{"compound": "Cu₆Mn₉O₂₀", "space_group": "P1̄", "method": "r²SCAN+U", "theoretical bandgap [eV]": 0.31}
{"compound": "PbPr₂Se₄", "space_group": "I4̄2d", "method": "r²SCAN+rVV10", "G [GPa]": 32, "Young modulus [GPa]": 83}